First-principles data

Compound; Space group; Case; Theory; Energy relative to the unstrained structure [meV per atom]; Mean in-plane stress σ∥ (positive = tensile) [GPa]
rhombohedral Sn2HfSiO6; R3; -1% biaxial strain parallel to (0001); r2SCAN+rVV10; 2.509; -2.708